Simulation summary

amorphous InGaZnO4 of low density (5.53 g/cm³), In atom (bonded to 4 O and 1 H; to 4 O without the defect; 1.93 Å from the defect) at an O vacancy holding one H (charge +1; as H on metal; the missing O was bonded to 2 In and 1 Zn; nearest metals In at 1.9 Å, In at 2.0 Å, In at 3.2 Å, Zn at 3.4 Å and In at 3.4 Å) / r2SCAN meta-GGA (remark: not checked against measurements; a learned potential made the glass; includes a lasting rearrangement of the glass; without the cell's charged background, about 0.2 eV higher per unit of positive charge; with the core hole its sign may differ) / In 1s BE shift (initial state only) vs. mean In BE of the defect-free film 0.76 eV / initial-state ΔBE(In 1s) vs. the same atom without the defect 0.05 eV